DFT results

At the SCAN level, SrCuP in P63/mmc shows a mean density of states in a window of roughly ±0.4 eV centred on EF of 0.106 states/eV per atom.

At the LDA level, Va(In)^{×} (site 2 of 2) in epsilon-indium monoselenide (32-atom supercell) (remark: doubtful) shows a net magnetic moment of the simulation cell (spin only) of 0.312 μB and a max. atomic spin moment ms of 0.031 μB.

At the r2SCAN+rVV10 level, the (10-10) surface of Mn3Ir in P63/mmc (8.9 Å film) (remark: doubtful) shows a mean density of states in a window of roughly ±0.2 eV centred on EF of 0.897 states/eV per atom.

According to PBEsol, the (110) surface of NbZrCN in P4/mmm (6.7 Å film) has a computed band gap Eg of 0.0 eV.

At the PBEsol level, Ga3PAs2(010) in Imm2, #44 (11.8 Å thick film) shows an ionization energy of 5.0 eV.

At the RPBE level, Bi(Si) (site 1 of 3) in SnGe2Si3N8 in Pm, #6 (site fraction 1/6) (remark: doubtful) shows a net magnetic moment of the simulation cell (spin only) of 0.500 μB and a max. atomic spin moment ms of 0.072 μB.

According to PBE, WTiC2(11-20) in P-6m2, #187 (7.2 Å thick film) (remark: doubtful: the k-mesh, or the interpolation on it, may be too coarse) has a mean density of states in a window of roughly ±0.2 eV centred on EF of 0.525 states/eV per atom.

At the PBE level, Ga(Al)^{×} in InGa2AlO6 in R3, #146 (pure-element reservoirs, 40-atom supercell) shows a formation energy E_f of 2.9 eV.